Calculated properties

The recoil ejection of F from the surface of Si(111) with an on-top H monolayer (one per top Si) in which F replaces H at an areal density of 5.2 nm⁻² (kick along the outward normal to the F atom, which has 1 F-Si bond to the surface and is outermost, 1.15 nm² cell at 0 K) was studied in RPBE on r2SCAN geometries (remark: the same calculation in r2SCAN missed its lab check on differences between elements' cohesive energies), where its frozen-atom removal energy (to take neutral F far away with every atom frozen) equals 5.54 eV.
HF adsorbed on bare rutile SnO2(110) (coverage 0.78 per nm², reacted: split into F (on Sn) and H (on O), 1 F-H bond opened) was studied in rev-vdW-DF2//r2SCAN+rVV10 (remark: not checked against measurements; depends on the slab's thickness), where its reactive adsorption energy from the gas (negative if exothermic) equals -1.93 eV.
4H-SiC (P63mc) with N on 2.08% of the C sites (1.0×10²¹ cm⁻³) (periodic array of neutral dopants, site beside 4 Si (quasi-cubic), at the undoped r2SCAN lattice, a competing form, moved to the site beside 4 Si (hexagonal), site symmetry 3m) was studied in r²SCAN (remark: not checked against measurements), where its energy relative to the preferred form with site symmetry 3m equals 0.01 eV, its mean nearest-neighbor distance of N equals 1.913 Å, its shortest nearest-neighbor distance of N equals 1.911 Å, its longest nearest-neighbor distance of N equals 1.917 Å and its displacement of N from the lattice site equals 0.00 Å.
Within PBEsol with spin-orbit coupling, SnS-structured SnS in the monolayer limit (at -2% strain along the armchair axis with the other axis held, relaxed from a polar start) (remark: not checked against measurements; it has no polar well) is found to have a theoretical band gap of 1.17 eV.
The (C_Si + Na_i) complex in quartz (silicon dioxide) (space group #154) (charge +1, atom: Na with 6 O at 2.18 to 2.49 Å and 1 C at 2.72 Å, part of the defect) was studied in PBEsol ΔSCF on r2SCAN geometries (remark: such values missed their lab check, which had only other elements), where its core-level Na 1s binding-energy shift (relative to interstitial Na at charge +1) equals -0.15 eV.
The (F_O + V_O) complex in bromellite (beryllia) (charge +1) was studied in r²SCAN (remark: such values missed their lab check), where its initial-state O 1s binding-energy shift from the perfect crystal (mean over 4 atoms 2.3 Å from the defect's centre) equals 0.80 eV, its initial-state O 1s binding-energy shift from the perfect crystal (one atom 3.3 Å from the defect's centre) equals 0.70 eV, its initial-state O 1s binding-energy shift from the perfect crystal (one atom 3.4 Å from the defect's centre) equals 0.78 eV and its initial-state O 1s binding-energy shift from the perfect crystal (mean over 2 atoms 3.8 Å from the defect's centre) equals 0.69 eV.
the H interstitial in an o-phase Hf0.5Zr0.5O2 MIM capacitor (W(001) electrodes) (8.1 Å from the electrode's outer plane at interface 1, in the orthorhombic Hf0.5Zr0.5O2, 7.5×10¹³ per cm²) was studied in r²SCAN (remark: one site in one model), where its charge state at the electrode's Fermi level equals -1 e, its number of Bader electrons that the electrode gains from the defect equals -0.21, its Bader charge of the H atom equals -0.54 e and its length of the H atom's shortest bond, to Zr equals 2 Å.
Within rev-vdW-DF2 on r2SCAN+rVV10 geometries, one Li atom on substrate-free monolayer 1H-MoSe2 with an isolated O_Se point defect in the top Se sublayer (remark: the same calculation in r2SCAN+rVV10 missed its lab check) is found to have a binding energy (at its deepest site, against the free atom, positive if bound) of 1.97 eV, an energy relative to the free atom (at the transition state for passing through) of 1.91 eV, an energy relative to an adatom on the pristine sheet (at its deepest site) of -0.57 eV and an energy relative to an adatom on the pristine sheet (at the transition state for passing through) of 3.31 eV.
the elementary step CH3NC(CH3)(O)NCH3* → Me-amd* + O* on Cu(111) (Me-amd = N,N'-dimethylacetamidinate) (Me-amd: N,N'-dimethylacetamidinate) was studied in RPBE//rev-vdW-DF2 (remark: not checked against measurements), where its reaction energy (each species adsorbed separately) equals -1.41 eV.
Within rev-vdW-DF2, the reaction cyclo[CCHCH(O)CHCHCH]* → cyclo[CCCH(O)CHCHCH]* + H* on Ru(10-15) is found to have a C-H distance in the transition state (breaking bond) of 1.55 Å, a magnitude of the transition state's imaginary frequency (rigid slab) of 822 cm-1, a net Bader charge on the adsorbate in the transition state of -1.29 e and a zero-point correction to the forward barrier of -0.14 eV.
Within DD-r2SCAN, the Re_In defect in bixbyite indium(III) oxide (space group #206) (in its lowest form at each charge) (remark: not checked against measurements) is found to have a transition level above valence band (+3/+2) of 1.76 eV, a pressure coefficient of the transition level's height above the valence band (+3/+2) of -26 meV/GPa and a pressure coefficient of the transition level's depth below the conduction band (+3/+2) of 62 meV/GPa.
An F atom (bonded to Al of the surface; one of 2 alike) of reacted ClF3 (split into Cl (on Al and Ni) and 3 × F (on Al)) on bare NiAl(110) (coverage 1.08 per nm²) was studied in r2SCAN on r2SCAN+rVV10 geometries (remark: other products may be lower), where its Bader charge of F (ground state) equals -0.86 e, its Bader charge of F (with the core hole, counting its charge) equals -0.07 e and its adsorbate's gain of Bader electrons with the core hole (which overstates the charge transfer) equals 0.27.
Within one-shot HSE06 on r2SCAN+rVV10 orbitals and geometries, a slab model of the monoclinic ZrO2 (011) surface (P21/c, free-standing, 10 cation layers) (bare) (remark: not checked against measurements) is found to have a surface energy (mean of both faces) of 1.49 J/m2 and an energy relative to the bulk monoclinic (P21/c) phase of 352.1 meV per cation.
Within r2SCAN+rVV10, one Ir atom on a free-standing GaSe monolayer missing one Se atom from its upper face (where it lands from above) (remark: this method missed its lab check) is found to have a height above the sheet's mid-plane of 2.33 Å.
ScI3 (space group R-3) was studied in r2SCAN+rVV10//rev-vdW-DF2 (remark: not checked against measurements; counts from a magnetic state of an element, which rev-vdW-DF2 finds nonmagnetic), where its harmonic enthalpy of formation at 298 K (from solid Sc and I2 gas at 1 bar) equals -1.727 eV/atom.
Within transition-state theory on rev-vdW-DF2//r2SCAN+rVV10, the reaction N-H* + Hf(NMe2)4 → N-Hf(NMe2)3* + HNMe2 (first ligand exchange) on aminated monoclinic HfO2(001), with 3.8 bridging NH2 and 3.8 bridging OH per nm² (1.06 nm² cell) (remark: r2SCAN+rVV10 missed its lab check on barriers) is found to have a log10 of the rate constant of crossing the barrier in s⁻¹ (from the adsorbed state, 100 °C) of 6.6, a log10 of the rate constant of crossing the barrier in s⁻¹ (from the adsorbed state, 200 °C) of 7.9, a log10 of the rate constant of crossing the barrier in s⁻¹ (from the adsorbed state, 300 °C) of 8.7 and a log10 of the rate constant of crossing the barrier in s⁻¹ (from the adsorbed state, 400 °C) of 9.3.
AgCuO2 (space group C2/m) (r2SCAN structure, axes b < c < a) was studied in GGA-PBEsol (remark: it has a gap, or nearly one, in some functional, so may be no metal; the lattice has imaginary phonons at 295 K in one or more functionals), where its mean Fermi velocity equals 2.20 ×10⁵ m/s.
gaseous GaH3(NH3) (name: amminetrihydridogallium) was studied in binary-encounter-Bethe (BEB) theory on Hartree-Fock orbitals with an ωB97M-V threshold (remark: not checked against measurements), where its total electron-impact ionization cross section at 12 eV equals 0.672 Å², its total electron-impact ionization cross section at 15 eV equals 1.73 Å², its total electron-impact ionization cross section at 20 eV equals 3.29 Å², its total electron-impact ionization cross section at 30 eV equals 5.52 Å², its total electron-impact ionization cross section at 50 eV equals 7.22 Å² and its total electron-impact ionization cross section at 70 eV equals 7.52 Å².
Au ad-cluster of 6 atoms on Ir(111) (lowest form found, unreacted with the surface) was studied in RPBE (remark: the same calculation in r2SCAN+rVV10 missed its lab check; a larger cell may hold a lower, longer shape), where its binding energy per atom against isolated adatoms (positive if bound) equals 0.09 eV, its energy to detach one atom as an isolated adatom equals 0.17 eV, its energy per atom relative to the bulk metal equals -0.04 eV, its binding energy per atom against free atoms (positive if bound) equals 2.50 eV, its energy to split into adsorbed clusters of 4 and 2 atoms equals 0.26 eV and its energy to split into adsorbed clusters of 3 and 3 atoms equals 0.19 eV.
Within PBE0-D3(BJ), the gas-phase reaction TiCl3(NH2) → TiCl3 + NH2 (remark: not checked against measurements) is found to have a bond dissociation enthalpy at 298 K of 320.0 kJ/mol and a reaction entropy at 298 K and 1 bar of 144 J/(mol K).
Within ωB97M-V//ωB97X-D3(BJ), the breakup of free Fe(CO)4(PH3)⁻ (a cluster of weakly interacting fragments) into the Fe(CO)4⁻ anion and neutral PH3 (remark: not checked against measurements; the double hybrid and the other functionals disagree) is found to have a dissociation energy at 0 K of 0.13 eV.
isolated Al atom on substrate-free 1H-MoS2 single layer with a same-side S vacancy pair on nearest-neighbour sites of the upper face was studied in r2SCAN+rVV10 (remark: not checked against measurements), where its barrier to pass through the sheet from where it lands (from above) equals 2.78 eV and its barrier to pass through the sheet from where it lands (from below) equals 2.32 eV.
The reaction BCl3 → BCl2* + Cl* on amorphous Al2O3 with 7.2 OH per nm² (1.11 nm² cell) was studied in r2SCAN+rVV10 (remark: this method missed its lab check on barriers; one patch of a glass that a learned potential made; other bonds change too; the slab has a lower form), where its transition-state energy (relative to the separated reactants) equals -1.47 eV.
gaseous SnMeBr2 (name: dibromo(methyl)tin) was studied in ωB97X-D3(BJ), where its zero-point energy equals 1.022 eV, its lowest harmonic wavenumber equals 71 cm-1 and its highest harmonic wavenumber equals 3202 cm-1.
A C atom (bonded to 2 F, and to O and Ga of the surface) of intact adsorbed CF2 on OH-terminated amorphous InGaZnO4 (6.9 OH nm⁻²) (coverage 0.86 per nm²) was studied in HSE06 ΔSCF on r2SCAN+rVV10 geometries (remark: its lab check passed, but had no case like this; one small patch, and a learned potential made the glass; the surface is metastable, as it has a lower form; a bond of the surface opens), where its core-level C 1s binding energy (from the vacuum level of the adsorbate-free surface, calibrated to one measured line) equals 294.45 eV.
An O atom (bonded to 2 In and 1 Ga; 2.70 Å from the defect) at an O vacancy holding two H (charge 0; as two H on metals; the missing O was bonded to 2 In and 2 Ga; nearest metals Ga at 2.1 Å, In at 2.1 Å, Ga at 2.2 Å, In at 2.5 Å and Ga at 3.3 Å) in amorphous oxide of In and Ga in the atomic ratio 3:1 was studied in r²SCAN (remark: such values missed their lab check; a learned potential made the glass), where its quadrupole coupling C_Q of ¹⁷O equals 4.56 MHz and its field-gradient asymmetry η equals 0.84.
An O atom (bonded to 3 In and 1 Ga; 3.30 Å from the defect) at interstitial H (charge +1; as a hydroxyl; nearest metals Ga at 2.3 Å, Ga at 2.3 Å, Ga at 2.5 Å, Ga at 2.9 Å and In at 3.2 Å) in amorphous oxide of In and Ga in the atomic ratio 1:1 was studied in LAK on r2SCAN geometries (remark: such values missed their lab check; a learned potential made the glass), where its quadrupole coupling C_Q of ¹⁷O equals -3.50 MHz.
the reaction BH3* → BH2* + H* on Mo(110) precovered with 8.0 O per nm² (1.12 nm² cell) was studied in rev-vdW-DF2 (remark: this method missed its lab check on clean surfaces' barriers; any barrier to entering the layer is left out), where its energy of the transition state relative to the gas-phase reactant equals -1.81 eV.
a ferroelectric o-phase (Pca21) Hf0.5Zr0.5O2 (001) layer between two grounded Pt (110) contacts (8 cation planes thick, ordered alloy, fcc Pt strained to fit the film, abrupt single-domain model, polarization counted from cubic fluorite, polarized from bottom to top, with one O moved from the film's outermost layer into the electrode at the bottom interface, one per 79 Å², neutral cell) was studied in r2SCAN+rVV10 (remark: not checked against measurements; the electrode is strained by up to 5.7%; an electrode reconstructed; the defect is spread over several sites), where its number of electrons that the defect gives the bottom electrode's own atoms (Bader) equals 0.22, its number of electrons that the defect gives the top electrode's own atoms (Bader) equals -0.02, its Bader charge of the moved O equals -0.76 e and its depth of the moved O past the electrode's first metal plane equals 1.14 Å.
a 5-layer stack of WSe2 in AbA CaC AbA BcB CbC stacking (sites lettered from the bottom, anions in capitals) was studied in rev-vdW-DF2 (remark: not checked against measurements), where its mean electrostatic potential at layer 2's atoms minus layer 1's (from the bottom) equals 60.7 mV, its mean electrostatic potential at layer 3's atoms minus layer 2's (from the bottom) equals -51.9 mV, its mean electrostatic potential at layer 4's atoms minus layer 3's (from the bottom) equals -52.6 mV and its mean electrostatic potential at layer 5's atoms minus layer 4's (from the bottom) equals -10.8 mV.
P-doped 3C-SiC (F-43m) with 3.12% of the C sites substituted (1.5×10²¹ cm⁻³) (periodic array of neutral dopants, at the undoped r2SCAN lattice, no spin-orbit coupling) was studied in TASK on r2SCAN geometries (remark: the same calculation in HSE06 missed its lab check), where its theoretical change in the band gap on doping (between the host-like band edges) equals -0.139 eV.
Within r2SCAN+rVV10, TiCl4 adsorbed on bare Si0.5Ge0.5(100), with buckled dimers (p(2×2)) (coverage 0.82 per nm², intact) (remark: partly dissociated, with a bond stretched by over 18%; one random arrangement of the alloy; at best metastable, as a reacted form is lower in r2SCAN+rVV10) is found to have a net Bader charge on the adsorbate of -1.02 e, a vacuum level shift on adsorption of 0.09 eV and a magnitude of the adsorbate's Hirshfeld spin moment of 1.04 μB.